DFT results

## RuSbAs (Pmn2_1, #31), temperature: 600 K
r²SCAN results
50% thermal conductivity accumulation frequency: 89 1/cm
90% thermal conductivity accumulation frequency: 179 1/cm

## SrMg2S3 (P-3m1, #164), temperature: 300 K
r²SCAN results
50% thermal conductivity accumulation frequency: 91 1/cm
90% thermal conductivity accumulation frequency: 221 1/cm

## Ca5VN5 (Pbcm), at 300 K
r²SCAN results
50% thermal conductivity accumulation frequency: 70 1/cm
90% thermal conductivity accumulation frequency: 204 1/cm

## Ag2ScGaS4 (I-4, #82), temperature: 300 K
r²SCAN results
50% thermal conductivity accumulation frequency: 27 1/cm
90% thermal conductivity accumulation frequency: 140 1/cm

## LaAs2P3 (P21/m), at 600 K
r²SCAN results
50% thermal conductivity accumulation frequency: 56 1/cm
90% thermal conductivity accumulation frequency: 201 1/cm

## ZnGa2Se3S (P1), at 600 K
r²SCAN results
50% thermal conductivity accumulation frequency: 42 1/cm
90% thermal conductivity accumulation frequency: 72 1/cm

## VPt8 (I4/mmm, #139), temperature: 600 K
r²SCAN results
50% thermal conductivity accumulation frequency: 61 1/cm
90% thermal conductivity accumulation frequency: 133 1/cm

## Li3GdP2 (P-3m1, #164), temperature: 300 K
r²SCAN results
50% thermal conductivity accumulation frequency: 56 1/cm
90% thermal conductivity accumulation frequency: 219 1/cm